Simulation summary

When Ca_{Ga}–Si_{Ga} in β-gallium(III) oxide (charge +1, spin 1/2, on the Ga site with 4 O at a mean 1.84 Å and the Ga site with 6 O at a mean 2.00 Å, about C1 symmetry, nucleus: Ga with 6 O at 1.93 to 2.06 Å, 2.06 Å from the atom with the most spin) is calculated with r2SCAN on HSE06 geometries, the quadrupole coupling eQVzz/h of ⁶⁹Ga is 12.8 MHz and the net spin on the atom (in its Voronoi cell) is -0.006 electrons.

When Be on Ga's site next to Ca on Ga's site in wurtzite GaN in P63mc (charge -1, spin 1/2, about C1 symmetry, nucleus: Ga with 4 N at 1.94 to 1.96 Å, 3.25 Å from the atom with the most spin) is calculated with HSE06 hybrid DFT, the quadrupole coupling eQVzz/h of ⁶⁹Ga is -8.83 MHz, the field-gradient asymmetry η is 0.27, the net spin on the atom (in its Voronoi cell) is -0.002 electrons, the net s spin on the atom (in its PAW sphere) is -0.001 electrons and the net p spin on the atom (in its PAW sphere) is -0.001 electrons.